First-principles data

[r2SCAN+U] FeMoF6 (010) surface (Pmn21): surface energy γ = 0.59 J m⁻²
[r2SCAN] CaY2Ag2O5 (P21/m): E_f = -2.62 eV atom⁻¹
[r2SCAN+rVV10] Bi2NbO5 (P2/c): density = 8.07 g/cm3, E_compound − E_competing phases = 36 meV/atom, cohesive energy = 5.28 eV atom⁻¹, DOS at the Fermi level = 0.03 per eV per atom
[r2SCAN] Heusler Co2VSi (211) surface: surface energy γ = 2.58 J m⁻²
[r2SCAN+U] Fe11O16 (Pm): density = 4.83 g/cm3, E_compound − E_competing phases = 77 meV/atom
[PBEsol] Sc5Hf3Ni8 (Pm-3m): magnetic moment = 0.00 μB per atom
[r2SCAN] Cr7Ge (P4/mmm): density = 6.92 g/cm3, E_compound − E_competing phases = 69 meV/atom, cohesive energy = 3.47 eV atom⁻¹, DOS at the Fermi level = 0.48 per eV per atom
[r2SCAN+U] Mn2SiO6 (Pbcn): magnetic moment = 0.00 μB per atom
[r2SCAN+rVV10] ZnGa2SiS6 (P1): calculated smallest valence-to-conduction band separation at the same k-point = 3.09 eV
[r2SCAN] Fe4PS7 (R3) (remark: the magnetic order is undecided): magnetic moment = 0.08 μB per atom
[r2SCAN] Pa2CoAl3 (P63/mmc), spin-paired calculation: E_f = -0.32 eV atom⁻¹
[r2SCAN] Sc3PdH4 (P4/mmm): density = 4.55 g/cm3, E_compound − E_competing phases = 5 meV/atom, cohesive energy = 3.97 eV atom⁻¹, DOS at the Fermi level = 0.31 per eV per atom
[r2SCAN+rVV10] CoAu2Te5 (P-1): density = 8.71 g/cm3, E_compound − E_competing phases = 24 meV/atom, cohesive energy = 3.24 eV atom⁻¹, DOS at the Fermi level = 0.25 per eV per atom
[r2SCAN] Zr4RuSi4 (C2/m): magnetic moment = 0.00 μB per atom
[r2SCAN+rVV10] RbAgPdSe2 (P21/m): magnetic moment = 0.00 μB per atom
[spin-polarised G0W0 from HSE06 (with r2SCAN+U's spin-orbit coupling added)] TaMoO5 (C2/c): exchange splitting of the conduction band minimum from G0W0 on top of HSE06 including spin-orbit coupling = 0.30 eV, QP band gap Eg (G0W0/HSE06, with SOC) = 1.74 eV, onset of unoccupied d states measured from EC (G0W0+SOC, HSE06 starting point) = 0.00 eV